DFT-PBEsol run on cubic V4SiS8 (F-43m) finished: volume = 16.2 Å³ per atom
M06-SX run on zinc blende gallium antimonide, biaxial ε∥ = -1%, (001) plane finished: volume = 28.2 Å³ per atom
LAK run on cubic cobalt digermanide (CoGe2) (Fm-3m) finished: volume = 15.2 Å³ per atom
SCAN+rVV10 run on TiTa2C2 (Immm) finished: volume = 12.6 Å³ per atom
DFT-PBEsol run on tetragonal BaNiPF (P4/nmm) finished: volume = 18.1 Å³ per atom
DFT-r2SCAN run on monoclinic HfZrNiS4 (Cm) finished: volume = 19.1 Å³ per atom
HISS run on tetragonal SrMg2Pb2 (I4/mmm) finished: volume = 30.7 Å³ per atom
PET-MAD-S 1.6 (machine-learned potential) run on Cu2ScAlSe4 (I-42m), +1.5% biaxial strain in the (001) plane finished: volume = 23.0 Å³ per atom
DFT-r2SCAN run on rhombohedral CaLa2ZrO6 (R3) finished: volume = 15.0 Å³ per atom
vdW-DF2 run on Mg4CdSSe4 (Imm2) finished: volume = 27.7 Å³ per atom
DFT (LDA) run on tetragonal YIn2AlN4 (I-4) finished: volume = 14.1 Å³ per atom
rVV10 run on tetragonal CaClAt (P4/nmm) finished: volume = 30.3 Å³ per atom
PET-OMat-S (machine-learned potential) run on monoclinic Al2B2AsP3 (Pm) finished: volume = 16.6 Å³ per atom
DFT-PBEsol run on LiScNiSi (F-43m), +2.4% biaxial strain in the (001) plane finished: volume = 13.4 Å³ per atom
SOGGA run on cubic CrMn2Ga (Fm-3m), biaxial ε∥ = -1.2%, (001) plane (remark: doubtful) finished: volume = 11.2 Å³ per atom
DFT-r2SCAN run on cubic La7Al (Fm-3m) finished: volume = 33.1 Å³ per atom
PET-OMAD-S (machine-learned potential) run on trigonal AlSiCN (P3m1) finished: volume = 10.4 Å³ per atom
PET-OMat-S (machine-learned potential) run on tetragonal MnCo2Pd (P4mm), at 3 GPa finished: volume = 12.6 Å³ per atom
PET-MAD-S 1.6 (machine-learned potential) run on trigonal MoNbCSn (P-3m1) finished: volume = 15.3 Å³ per atom
BLYP run on K2PdClBr3 (Amm2) finished: volume = 36.2 Å³ per atom
MACE-MPA-0 (machine-learned potential) run on Mg3Cd3Se5Te (P3m1), -0.8% uniaxial strain along [0001] finished: volume = 29.6 Å³ per atom
DFT-PBEsol run on orthorhombic VMoIrAu (Pmmm) finished: volume = 14.5 Å³ per atom
vdW-DF2 run on ZrTiGe (I4/mmm) finished: volume = 19.2 Å³ per atom
DFT-r2SCAN run on rhombohedral CaTaO3 (R3c) finished: volume = 12.3 Å³ per atom